PBE0 gives a Hg-on-Ag substitution (HgAg) in AgCaO4P (space group Cmcm) (substituted fraction x = 1/4) (remark: doubtful) a total spin moment m_s of the cell of 0.250 Bohr magnetons and a largest on-site spin moment of 0.117 Bohr magnetons. r2SCAN+D3(BJ) gives a P-on-S substitution (PS) in B1 SSr (substituted fraction x = 1/27) a total spin moment m_s of the cell of 1 Bohr magnetons and a largest on-site spin moment of 0.547 Bohr magnetons. PBE+D3(BJ) predicts that a S-on-I substitution (SI) (site 1 of 3) in I6Pb2Sn (space group P-3m1) (substituted fraction x = 1/24) (remark: doubtful: the moment doesn't fit the electron count, so bands are partly filled on this k-mesh) has a total spin moment m_s of the cell of 0.896 Bohr magnetons and a largest on-site spin moment of 0.197 Bohr magnetons. DFT (PBE) gives a C-on-N substitution (CN) (site 5 of 8) in In2N4ScY (space group Pm) (6.25% C doping) a total spin moment m_s of the cell of 0.992 Bohr magnetons and a largest on-site spin moment of 0.311 Bohr magnetons.